monoclinic Ag₂TiCrS₄ (P2/m); optB86b-vdW; density of states within about 0.2 eV of the Fermi level 0.345 states/eV per atom; spin polarisation near the Fermi level -64.90 %; largest spin moment on one atom 2.617 μB
tetragonal Sc₃Cu₂Zn (P4/mmm), uniaxial strain ∥ [110]: -1%; r²SCAN; lattice constant a 3.236 Å; lattice constant c 9.957 Å; density 5.213 g/cm³; mean distance to the nearest neighbour 2.797 Å; shortest distance from Cu to its first shell of neighbours 2.777 Å; longest distance from Cu to its first shell of neighbours 2.831 Å
monoclinic Sc₂InGaN₄ (P2/m), +0.8% (001) biaxial strain; GGA-PBEsol; volume 11.2 Å³ per atom
trigonal PtTeS (P3m1); HSE06+D3(BJ) (remark: doubtful: the cell and its end members may not have kept one structure); energy of mixing from PtS2 and PtTe2 in the P-3m1 structure 43.53 meV/atom